Computed values

With mBJ, we obtain for Ag2GaInS4 (#82) (+5.4% shear, axes [001] and [100]) a m_e* of 0.25 mₑ.
With GGA-PBE, we obtain for Al2BaO6Zr (#155) (under 3 GPa) a m_e* of 1.37 mₑ.
With SCAN, we obtain for C2HfSi (#186) a m_e* of 0.52 mₑ.
Calculations on O6Pb2SiTi (#123) with GGA-PBE (remark: doubtful) yield a m_e* of 1.42 mₑ.
Calculations on CdPb5Se6 (#12) with WC (remark: doubtful) yield a m_e* of 0.17 mₑ.
Calculations on ordered In0.5Al0.5P (#115) with GGA-PBE yield a m_e* of 0.16 mₑ.
With GGA-PBE, we obtain for BaSrZrTiO6 (P4/n) a m_e* of 0.63 mₑ.
With GGA-PBE, we obtain for Pb3Ti2O7 (I4/mmm) (on the lattice of Pb3Zr2O7) a m_e* of 0.88 mₑ.
With PBE+D3(BJ), we obtain for BiS3Sb (#8) (fixed BiSbSe3 cell) a m_e* of 0.28 mₑ.
With GGA-PBE, we obtain for ordered GaP0.2As0.8 (#160) (+1% (0001) biaxial strain) (remark: doubtful: the gap is so narrow that the bands may be inverted) a m_e* of 0.02 mₑ.
Calculations on S2SeZn3 (#8) with GGA-PBE yield a m_e* of 0.14 mₑ.
Calculations on Ga2Ge2O5 (#164) with rev-vdW-DF2 yield a m_e* of 0.96 mₑ.